Simulation summary

crystal & symmetry & case & experimental value & theory & remark & result \\
\hline
(100) Ni$_3$Sb surface & I4/mmm, no. 139 & 7.3 Å slab & - & DFT (r2SCAN) & - & computed band gap 0.0 eV \\
(311) Au$_3$Cu surface & Pm$\bar{3}$m, no. 221 & 3.6 Å slab & - & DFT (PBEsol) & doubtful & density of states within about 0.2 eV of the Fermi energy 0.282 states/eV per atom \\
Mg$_5$CuNi$_2$O$_8$ & P4/mmm, no. 123 & neutral oxygen vacancy (next to 2 Mg and 4 Ni), 32-site supercell, all Δμ = 0 relative to the elemental phases & - & DFT (r2SCAN) & - & formation energy 4.4 eV \\
(110) full-Heusler MnCu$_2$In surface & - & 6.5 Å slab & - & PET-OMat-S (machine-learned potential) & - & E$_{surf}$ 1.1 J/m2 \\
2H-SnS$_2$ & - & substitutional lithium on the tin site, 1-in-9 replacement & SnS2 (P-3m1): band gap 2.2 eV (n-type) & rVV10 & - & computed widest band gap in the vicinity of the Fermi level 0.425 eV; computed HOMO-LUMO energy gap ΔE$_{HL}$ 0.000 eV \\
(11$\bar{2}$0) Y$_3$C surface & R$\bar{3}$m, no. 166 & 3.5 Å slab & - & DFT (r2SCAN) & - & E$_{surf}$ 1.1 J/m2 \\
Co$_3$Ni$_3$In$_2$ & Fmmm, no. 69 & - & - & DFT (PBEsol) & - & atomic volume 13 A^3/atom \\
Ga$_5$AlP$_5$As & P3m1, no. 156 & substitutional nitrogen on the phosphorus site (site 1 of 5), 1-in-15 replacement & - & DFT (r2SCAN) & - & unit-cell edge length a 3.833 Å; unit-cell edge length c 18.96 Å; average distance from the dopant site to its 4 nearest neighbors 2.047 Å; volumetric strain based on volume per atom -2.895 % \\
(11$\bar{2}$0) RbScS$_2$ surface & R$\bar{3}$m, no. 166 & 11.4 Å slab & - & DFT (PBEsol) & - & E$_{surf}$ 0.5 J/m2 \\
(11$\bar{2}$0) ordered Cd$_{0.2}$Hg$_{0.4}$Zn$_{0.4}$S surface & R3m, no. 160 & 4.0 Å slab & - & PET-OMat-S (machine-learned potential) & - & E$_{surf}$ 0.2 J/m2 \\
MgCdSTe & Pmm2 & neutral S-on-Te antisite, 32-atom cell, from the pure elements & - & r2SCAN+D3(BJ)-ATM & - & formation energy -1.0 eV \\
Cd3SnSe4 & I-42m & (100) surface, 6.2 Å film & - & r2SCAN+D3(BJ) & - & ionisation energy 6.0 eV \\
TaSnS$_4$ & C2/m, no. 12 & - & - & HSE12 & - & computed band gap 0.0 eV \\
RbCdBiBr5Cl & P1 & - & - & LAK & doubtful: it includes the strain energy of another functional's geometry & formation enthalpy -1.4 eV/atom \\
MgIn2SnO6 & R3 & - & - & hybrid DFT (HSE06) & - & electron effective mass m* 0.25 m0 \\
MoTlO4 & Cmmm & - & - & DFT (PBEsol) & - & total magnetic moment per atom 0.1 μB/atom \\
Ba2CuN2 & I4/mmm & (100) surface, 8.0 Å film & - & DFT-LDA & - & vacuum work function 2.1 eV \\
InGa3As3Sb & R3m & Si substituting for Ga (site 1 of 3), 1 in 12 & - & DFT (r2SCAN) & - & density of states within about 0.4 eV of the Fermi energy 0.137 states/eV per atom \\
TaSn2SSe5 & Cm & - & - & HSE06+D3(BJ) & - & density of states within about 0.4 eV of the Fermi energy 0.163 states/eV per atom \\
Ti$_2$CuSn & P4/mmm, no. 123 & neutral tin vacancy, 32 atoms/cell & - & DFT (PBEsol) & - & density of states within about 0.4 eV of the Fermi energy 1.068 states/eV per atom \\
HfNiAuAl & P$\bar{3}$m1, no. 164 & - & - & DFT (r2SCAN) & - & density of states within about 0.4 eV of the Fermi energy 0.414 states/eV per atom \\
ordered Ta$_{0.5}$Nb$_{0.5}$FeCoGa & P$\bar{4}$m2, no. 115 & - & - & DFT (PBEsol) & - & excess enthalpy over a mechanical mixture of F$\bar{4}$3m NbFeCoGa and F$\bar{4}$3m TaFeCoGa -0.092 meV per atom \\
(001) Au$_5$Zn$_2$Al$_2$ surface & C2/m, no. 12 & 5.2 Å slab & - & HSE12s & doubtful & vacuum work function 4.6 eV \\
ordered In$_{0.75}$Ga$_{0.25}$Te$_{0.25}$S$_{0.75}$ & Pm, no. 6 & - & - & hybrid DFT (HSE06) & doubtful: it includes the strain energy of another functional's geometry & formation enthalpy -0.5 eV/atom \\
PtPdNi$_2$SiGe$_3$ & Pm, no. 6 & - & - & DFT (r2SCAN) & - & average distance between Ge and its 6 nearest neighbours 2.508 Å; average distance between Si and its 6 nearest neighbours 2.419 Å \\
(100) MgLaRhGe$_2$ surface & I$\bar{4}$m2, no. 119 & 6.2 Å slab & - & hybrid DFT (HSE06) & doubtful: it includes the strain energy of another functional's geometry & E$_{surf}$ 1.4 J/m2 \\
ordered W$_{0.5}$Mo$_{0.5}$S$_{0.5}$Te$_{1.5}$ & P3m1, no. 156 & substitutional phosphorus on the sulfur site (next to 3 Mo), 1-in-6 replacement & - & rVV10 & doubtful & total magnetic moment per cell 0.440 Bohr magnetons; highest spin magnetic moment among all atomic sites 0.088 Bohr magnetons \\
paraelectric BaAl$_2$O$_4$ & - & substitutional zinc on the aluminum site, 1-in-12 replacement & - & DFT (r2SCAN) & - & unit-cell edge length a 5.213 Å; unit-cell edge length c 8.939 Å; average distance from the dopant site to its 4 nearest neighbors 1.898 Å; volumetric strain based on volume per atom 0.871 % \\
HfV$_2$MoO$_{10}$ & Pmn2$_1$, no. 31 & substitutional titanium on the vanadium site (site 2 of 2), 1-in-4 replacement & - & DFT (PBEsol) & - & substitutional energy 0.9 eV \\
Sc2Rh4ZnSn & R-3m & (10-10) surface, 3.8 Å film & - & DFT (r2SCAN) & - & average nearest-neighbor distance 2.519 Å; slab thickness d between the centres of the outermost atoms 2.898 Å; minimum interatomic distance 2.354 Å \\
Zr$_3$TiWSi$_3$ & P$\bar{6}$c2, no. 188 & substitutional hafnium on the zirconium site, 1-in-12 replacement & - & AM05 & doubtful: it includes the strain energy of another functional's geometry & substitutional energy 0.1 eV \\
HfNi$_{11}$P & C2/m, no. 12 & neutral nickel vacancy (next to 1 Hf, 12 Ni and 1 P), 26 atoms/cell & - & DFT (r2SCAN) & - & average outward breathing displacement of the defect's nearest neighbours -0.005 Å; largest displacement of a host atom 0.122 Å \\